Compound	Symmetry	Method	Remark	Bulk-to-shear modulus ratio	Longitudinal acoustic velocity [km s⁻¹]	vt [km s⁻¹]	Debye velocity [km s⁻¹]	Debye temperature [K]	κ_min [W m-1 K-1]
tetragonal AlCaLa2N	P4/mmm	r2SCAN+rVV10	metallic, and in good metals electrons carry most of the heat	1.46	5.20	3.11	3.44	349	0.74